First-principles data

- NiSnTe2 [R-3m, no. 166]: mBEEF density of states within about 0.2 eV of the Fermi level 0.662 states/eV per atom, mean Fermi velocity 6.928 10⁵ m/s
- AlHfZn4 [P6/mmm, no. 191]: DFT (LDA) density of states within about 0.2 eV of the Fermi level 0.256 states/eV per atom
- LaSb2B2N [I4/mmm, no. 139]: r2SCAN-L density of states within about 0.2 eV of the Fermi level 0.314 states/eV per atom
- NbS2 [R-3m], -1.5% biaxial strain in the (0001) plane: GFN1-xTB (tight binding) density of states within about 0.2 eV of the Fermi level 1.034 states/eV per atom, mean Fermi velocity 2.144 10⁵ m/s, energy relative to the unstrained cell 1.881 meV/atom, mean in-plane stress, positive in tension -1.573 GPa